compound	symmetry	case	method	remark	result
paramontroseite VO2	Pnma	Sn substituting for V, 1 in 8	HISS	doubtful: the cell isn't fully relaxed	total spin magnetic moment of the cell 7 μ_B; largest atomic spin magnetic moment 0.877 μ_B
LaOH	R-3m	Cl dopant on an O site, 1 in every 8 substituted	GGA-PBEsol	-	total spin magnetic moment of the cell 1 μ_B; largest atomic spin magnetic moment 0.056 μ_B
Co3In2O8	C2/m	neutral In vacancy, 26-atom cell	HSE12s	-	total spin magnetic moment of the cell 5 μ_B; largest atomic spin magnetic moment 1.130 μ_B
Na2B2Se7	P-1	neutral B-site vacancy, 44 atoms per supercell	r2SCAN+rVV10	-	total spin magnetic moment of the cell 1 μ_B; largest atomic spin magnetic moment 0.319 μ_B
rhombohedral diantimony tritelluride	-	Cr dopant on a Sb site, 1 in every 14 substituted	TASK	-	total spin magnetic moment of the cell 2.999 μ_B; largest atomic spin magnetic moment 3.674 μ_B
Cd5HgSe6	Cm	Cu dopant on a Cd site (site 4 of 5), 1 in every 15 substituted	vdW-DF2	doubtful	total spin magnetic moment of the cell 0.236 μ_B; largest atomic spin magnetic moment 0.060 μ_B
CaPS3	P21/c	I dopant on a S site (site 3 of 3), 1 in every 24 substituted	r2SCAN+rVV10	-	total spin magnetic moment of the cell 1 μ_B; largest atomic spin magnetic moment 0.230 μ_B
Cd6SSe2Te3	Pmm2	neutral Te-on-Cd antisite (site 1 of 4), 24-atom cell	r2SCAN+D3(BJ)	doubtful: the moment doesn't fit the electron count, so bands are partly filled on this k-mesh	total spin magnetic moment of the cell 0.666 μ_B; largest atomic spin magnetic moment 0.217 μ_B
cubic BAs	F-43m	Mn substituting for B, 1 in 27	GGA-PBEsol	doubtful: the moment doesn't fit the electron count, so bands are partly filled on this k-mesh	total spin magnetic moment of the cell 3.852 μ_B; largest atomic spin magnetic moment 3.088 μ_B
Zn2In2S5	R3m	P dopant on a S site (next to 1 Zn), 1 in every 20 substituted	DFT-LDA	doubtful: the moment doesn't fit the electron count, so bands are partly filled on this k-mesh	total spin magnetic moment of the cell 0.561 μ_B; largest atomic spin magnetic moment 0.248 μ_B
Mg2ZnS3	Cc	Bi substituting for Mg (site 2 of 2), 1 in 12	GGA-PBEsol	-	total spin magnetic moment of the cell 1 μ_B; largest atomic spin magnetic moment 0.267 μ_B
hexagonal diamond elemental silicon	P63/mmc	Co substitutional, 1 in every 36 substituted	HSE	doubtful	total spin magnetic moment of the cell 1 μ_B; largest atomic spin magnetic moment 1.145 μ_B
magnesium carbodiimide	R-3m	W dopant on a Mg site, 1 in every 13 substituted	DFT-LDA	-	total spin magnetic moment of the cell 1.997 μ_B; largest atomic spin magnetic moment 1.411 μ_B
K2AuMnBr6	P-1	Pb dopant on a K site, 1 in every 6 substituted	DFT-LDA	-	total spin magnetic moment of the cell 13 μ_B; largest atomic spin magnetic moment 3.872 μ_B
TiIn7As5Sb3	Cm	middle pair	r²SCAN	-	total spin magnetic moment of the cell 1.926 μ_B; largest atomic spin magnetic moment 0.885 μ_B
Ti2VMoC4	R3m	Mn dopant on a vanadium site, 1 in every 4 substituted	HSE	doubtful	total spin magnetic moment of the cell 4.825 μ_B
M-type lutetium orthotantalate	-	Pt dopant on a Ta site, 1 in every 4 substituted	GGA-PBEsol	-	total spin magnetic moment of the cell 0.999 μ_B; largest atomic spin magnetic moment 0.363 μ_B
zircon-type scandium orthovanadate	I41/amd	Pb dopant on a Sc site, 25% Pb doping	mBJ	-	total spin magnetic moment of the cell 1 μ_B; largest atomic spin magnetic moment 0.364 μ_B
fergusonite yttrium orthoniobate	-	H dopant on an O site (4-fold site), 1 in every 16 substituted	WC	-	total spin magnetic moment of the cell 1 μ_B; largest atomic spin magnetic moment 0.515 μ_B
Li2MgMnF6	R3	neutral Mg-site vacancy, 40 atoms per supercell	GGA-PBEsol	-	total spin magnetic moment of the cell 18 μ_B; largest atomic spin magnetic moment 4.296 μ_B
chalcopyrite zinc silicon diarsenide	I-42d	Nb dopant on a Zn site, 1 in every 10 substituted	PBEsol+SOC	-	total spin magnetic moment of the cell 0.999 μ_B; largest atomic spin magnetic moment 0.592 μ_B; largest magnitude of the atomic orbital moment μL 0.033 μ_B
UV2O6	P-31m	Nb dopant on a vanadium site, 16.7% Nb doping	MVS	-	total spin magnetic moment of the cell 12 μ_B; largest atomic spin magnetic moment 1.688 μ_B
PbCo2F6	P-31m	neutral Co self-interstitial, 27 atoms per supercell	BLYP	-	total spin magnetic moment of the cell 19 μ_B; largest atomic spin magnetic moment 2.654 μ_B
AlSeI	C2/m	As dopant on a Se site, 1 in every 12 substituted	rVV10	doubtful	total spin magnetic moment of the cell 0.190 μ_B; largest atomic spin magnetic moment 0.029 μ_B
Ba5CrN5	C2/m	Na dopant on a Ba site (site 2 of 4), 1 in every 20 substituted	r²SCAN	-	total spin magnetic moment of the cell 1 μ_B; largest atomic spin magnetic moment 0.039 μ_B
β-Ge3N4	P63/m	Ni substituting for Ge, 16.7% Ni	MS-B86bl	-	total spin magnetic moment of the cell 2.083 μ_B; largest atomic spin magnetic moment 1.216 μ_B
KHBr2	P63/mmc	neutral H-site vacancy, 32 atoms per supercell	r²SCAN	-	total spin magnetic moment of the cell 1 μ_B; largest atomic spin magnetic moment 0.421 μ_B
Al7NAs6	R3	Mg dopant on an Al site (site 1 of 3), 1 in every 21 substituted	RS-DDH	doubtful	total spin magnetic moment of the cell 1 μ_B
Ti4SnTe8	R-3m	neutral Ti-site vacancy (site 2 of 2), 26 atoms per supercell	r2SCAN+D3(BJ)	doubtful	total spin magnetic moment of the cell 0.370 μ_B; largest atomic spin magnetic moment 0.605 μ_B
CuAlTe2	I-42d	Ni substituting for Al, 10% Ni	r²SCAN	doubtful: the moment doesn't fit the electron count, so bands are partly filled on this k-mesh	total spin magnetic moment of the cell 2.766 μ_B; largest atomic spin magnetic moment 1.189 μ_B
MnIr2Co	P4/mmm	neutral Mn-site vacancy, 32 atoms per supercell	HSE	-	total spin magnetic moment of the cell 41.39 μ_B; largest atomic spin magnetic moment 3.913 μ_B
Ra2ZrSnO6	Fm-3m	Rb substituting for Ra, 1 in 8	SCAN	doubtful	total spin magnetic moment of the cell 1 μ_B